Calculated properties

[DFT (r2SCAN)] AlPd5Mn in P4/mmm: net magnetic moment μ = 0.0 Bohr magnetons per atom